Computed values

formula	space group	functional	DOS within ~0.4 eV of E<sub>F</sub> [states/eV per atom]
Ba<sub>2</sub>Au<sub>3</sub>Si	Pmm2	r²SCAN+rVV10+SOC	0.521